With HSE, we obtain for ordered Mg0.2Hg0.8Te in No. 119 a κ-weighted median phonon MFP (HSE06, BTE, 300 K) of 52.2 nm and a proportion of heat-carrying phonon scattering due to 4-phonon interactions at 300 K (Peierls-Boltzmann equation, HSE06 hybrid functional) of 36.2 %.
Calculations on Sr4MnTi3O12 in No. 229 with HSE yield a κ-weighted median phonon MFP (HSE06, BTE, 300 K) of 3.5 nm, a proportion of heat-carrying phonon scattering due to 4-phonon interactions at 300 K (Peierls-Boltzmann equation, HSE06 hybrid functional) of 16.5 % and a HSE06 lattice thermal conductivity for 50 nm grains normalized to the bulk value at 300 K of 87.9 %.
Calculations on Cu2ZnB2O6 in P21/c with HSE yield a κ-weighted median phonon MFP (HSE06, BTE, 300 K) of 9.5 nm and a proportion of heat-carrying phonon scattering due to 4-phonon interactions at 300 K (Peierls-Boltzmann equation, HSE06 hybrid functional) of 32.3 %.
Calculations on Ba2NiTeO6 in No. 225 with HSE yield a κ-weighted median phonon MFP (HSE06, BTE, 300 K) of 21.1 nm and a proportion of heat-carrying phonon scattering due to 4-phonon interactions at 300 K (Peierls-Boltzmann equation, HSE06 hybrid functional) of 11.7 %.
With HSE, we obtain for defect chalcopyrite cobalt thiogallate a κ-weighted median phonon MFP (HSE06, BTE, 300 K) of 156.1 nm and a proportion of heat-carrying phonon scattering due to 4-phonon interactions at 300 K (Peierls-Boltzmann equation, HSE06 hybrid functional) of 6.9 %.
Calculations on Cu3Mo2O8(OH)2 in No. 2 with HSE yield a κ-weighted median phonon MFP (HSE06, BTE, 300 K) of 5.4 nm and a proportion of heat-carrying phonon scattering due to 4-phonon interactions at 300 K (Peierls-Boltzmann equation, HSE06 hybrid functional) of 31.0 %.
Calculations on Zn2NiSeO6 in No. 15 with HSE yield a κ-weighted median phonon MFP (HSE06, BTE, 300 K) of 137.1 nm and a proportion of heat-carrying phonon scattering due to 4-phonon interactions at 300 K (Peierls-Boltzmann equation, HSE06 hybrid functional) of 4.7 %.
With HSE, we obtain for Y5CuTe4 in I4/m a κ-weighted median phonon MFP (HSE06, BTE, 300 K) of 24.6 nm and a proportion of heat-carrying phonon scattering due to 4-phonon interactions at 300 K (Peierls-Boltzmann equation, HSE06 hybrid functional) of 14.1 %.
Calculations on strontium tetraborate (SrB4O7) in No. 31 with HSE yield a κ-weighted median phonon MFP (HSE06, BTE, 300 K) of 46.6 nm, an average isotopically pure lattice thermal conductivity at 300 K (BTE, HSE06) of 13.08 W/(m·K) and a proportion of heat-carrying phonon scattering due to 4-phonon interactions at 300 K (Peierls-Boltzmann equation, HSE06 hybrid functional) of 4.1 %.
With HSE, we obtain for La3InTe2 in No. 71 a κ-weighted median phonon MFP (HSE06, BTE, 300 K) of 42.5 nm and a proportion of heat-carrying phonon scattering due to 4-phonon interactions at 300 K (Peierls-Boltzmann equation, HSE06 hybrid functional) of 11.1 %.
Calculations on Cu2HgGeTe3S in No. 8 with HSE yield a κ-weighted median phonon MFP (HSE06, BTE, 300 K) of 56.4 nm and a proportion of heat-carrying phonon scattering due to 4-phonon interactions at 300 K (Peierls-Boltzmann equation, HSE06 hybrid functional) of 22.3 %.
Calculations on Sr2Cu3O5 in No. 65 with HSE yield a κ-weighted median phonon MFP (HSE06, BTE, 300 K) of 14.9 nm and a proportion of heat-carrying phonon scattering due to 4-phonon interactions at 300 K (Peierls-Boltzmann equation, HSE06 hybrid functional) of 7.1 %.